Calculated properties

| compound | symmetry | system | theory | remark | result |
|---|---|---|---|---|---|
| (001) K<sub>2</sub>NaFeO<sub>3</sub> surface | Cmme | terminated by half a plane of Na over K | r²SCAN+U | - | outer atoms move out from slab middle (Na) -0.37 Å |
| RbSbS<sub>2</sub> | P-1 | substitutional Sn on the Sb site, Wyckoff 2i, x = 0.28, y = 0.99, z = 0.59, growth conditions giving the defect its lowest formation energy | r²SCAN+rVV10 with HSE06 band edges | - | formation energy with Fermi level in mid gap 0.39 eV |
| SrSeO<sub>4</sub> | P2<sub>1</sub>/c | substitutional N on the O site, on the 4e position, fractional coordinates 0.33, 0.61, 0.02 | r²SCAN with HSE06 band edges | further charges may be stable | transition level below conduction band (+3/+1) 4.58 eV; transition level above valence band (+1/0) 2.28 eV; transition level below conduction band (+1/0) 3.69 eV; transition level above valence band (0/-1) 3.33 eV; transition level below conduction band (0/-1) 2.63 eV |
| (01-18) Hf<sub>3</sub>MoC<sub>4</sub> surface | R-3m | terminated by Hf<sub>3</sub>MoC<sub>4</sub> over Hf<sub>3</sub>MoC<sub>4</sub> | r2SCAN | - | work function 3.6 eV |
| CsBF4 | Pnma | interstitial F | r²SCAN with HSE06 band edges | - | zero phonon line (electron capture at charge 0) 6.33 eV; relaxation energy (electron capture at charge 0) 2.54 eV; emission peak if radiative (electron capture at charge 0) 3.79 eV; emission width at 300 K (electron capture at charge 0) 0.97 eV |
| (110) Pu<sub>2</sub>Pt<sub>2</sub>In surface | P4/mbm | terminated by half a plane of In over Pu | r2SCAN | - | surface energy 1.3 J/m2 |
| α-Zn2V2O7 | C2/c | N on O's site, site 8f at 0.22 0.27 0.36 | r²SCAN with HSE06 band edges | - | zero phonon line (electron capture at charge 0) 2.11 eV; relaxation energy (electron capture at charge 0) 0.79 eV; mean phonon energy (electron capture at charge 0) 82 meV; lower bound on the Huang Rhys factor (electron capture at charge 0) 9.7; classical barrier to nonradiative capture (electron capture at charge 0) 0.54 eV; emission peak if radiative (electron capture at charge 0) 1.32 eV |
| (001) AgPtTeO<sub>6</sub> surface | C2/c | terminated by Ag over 3 O, from the bulk band edges | r2SCAN | - | ionization energy 5.0 eV |
| monoclinic HfO<sub>2</sub> | P2<sub>1</sub>/c | substitutional Ba on the Hf site complexed with substitutional Ba on the Hf site | PBE0 | Ba_Hf–Ba_Hf(-2) has rearranged away from the named sites | transition level above valence band (0/-2) 2.26 eV; transition level above valence band (-2/-4) 2.46 eV |
| (011) LaP<sub>7</sub> surface | P2<sub>1</sub>/c | terminated by half a plane of P over 2 P and LaP<sub>2</sub> | r2SCAN | - | filled surface states above valence top 0.62 eV; empty surface states below conduction bottom 0.22 eV; tensile surface stress averaged over directions 1.0 N/m |
| ScCrO3 | Pnma | (121) surface, ending in O over 2 O, O, O, Sc and Sc | r²SCAN+U | - | outer atoms move out from slab middle (O) -0.08 Å |
| MgW<sub>0.9</sub>Mo<sub>0.1</sub>O<sub>4</sub> | P2/c | substitutionally disordered alloy | r2SCAN | - | mixing energy 0.0 meV/atom; interaction parameter -0.002 eV per shared site; density 6.67 g/cm³; volume above Vegard's law 0.0 % |
| ordered Hf<sub>0.75</sub>Ti<sub>0.25</sub>O<sub>2</sub> | I-42m | self-trapped hole (STH) | r2SCAN | - | trapping energy 0.51 eV; level above valence band 1.71 eV; distortion energy 1.20 eV; hopping barrier 0.27 eV |
| RbPaS<sub>3</sub> | Pm-3m | native Rb interstitial, defect formation energy minimized over growth conditions | r²SCAN+rVV10 with HSE06 band edges | further charges may be stable | formation energy with Fermi level at valence band top (charge +1) 0.36 eV; formation energy with Fermi level at valence band top (charge 0) 2.09 eV |
| Cu2MgSnSe4 | I-4 | (001) surface, ending in Sn (out of CuSn) over 2 Se, from the bulk band edges | HSE06 | - | electron affinity 4.5 eV |
| (100) SrNi<sub>2</sub>Sn<sub>2</sub> surface | P4/nmm | terminated by SrNi<sub>2</sub>Sn<sub>2</sub> over SrNi<sub>2</sub>Sn<sub>2</sub> | r2SCAN | - | outer atoms move out from slab middle (Sr) 0.00 Å; outer atoms move out from slab middle (Sn) 0.14 Å |
| (110) LiGeTaO<sub>5</sub> surface | C2/c | terminated by Ge over LiO<sub>2</sub>, from the bulk band edges | r2SCAN | - | ionization energy 7.7 eV |
| Al2Sn(BO3)2F2 | I41/amd | F vacancy, in the growth that favours it most | r²SCAN with HSE06 band edges | - | formation energy with Fermi level in mid gap 2.02 eV |
| YBi(PO<sub>4</sub>)<sub>2</sub> | I-4m2 | O vacancy defect, Wyck. 8i, x/a = 0.32, y/b = 0, z/c = 0.1 | r²SCAN with HSE06 band edges | further charges may be stable | zero phonon line (hole capture at charge -1) 5.00 eV; relaxation energy (hole capture at charge -1) 1.36 eV; mean phonon energy (hole capture at charge -1) 53 meV; lower bound on the Huang Rhys factor (hole capture at charge -1) 25.9; classical barrier to nonradiative capture (hole capture at charge -1) 2.44 eV; emission peak if radiative (hole capture at charge -1) 3.64 eV |
| CsAg3Se2 | C2/m | (20-1) surface, ending in Ag over AgSe | r²SCAN+rVV10 | - | surface energy 0.5 J/m2 |
| orthorhombic perovskite BiInO<sub>3</sub> | Pna2<sub>1</sub> | substitutional vanadium on the In site | r²SCAN with HSE06 band edges | - | transition level above valence band (-1/-3) 3.72 eV; transition level below conduction band (-1/-3) 0.45 eV; transition level above valence band (-3/-4) 3.96 eV; transition level below conduction band (-3/-4) 0.22 eV |
| Au3ScO6 | P-1 | Cr on Sc's site, in equilibrium with the phases into which the crystal would decompose | r²SCAN with HSE06 band edges | - | formation energy with Fermi level in mid gap 0.81 eV |
| InGaZnO<sub>4</sub> | P2/m | Ga vacancy defect complexed with a Zn-on-Ga antisite defect, ordered arrangement of the alloy atoms | PBE0 | Zn_Ga–v_Ga(-4) may not be converged; v_Ga can rearrange into a lower defect | binding energy (positive if they attract) (Zn_Ga(-1) + v_Ga(-3) → Zn_Ga–v_Ga(-4)) -1.21 eV |
| MgZn<sub>2</sub>Se<sub>3</sub> | Cc | substitutional Al on the Zn site, Wyck. 4a, frac. coords. 0.0 0.42 0.0, most defect-favoring growth limit | r²SCAN with HSE06 band edges | - | formation energy with Fermi level in mid gap -0.38 eV |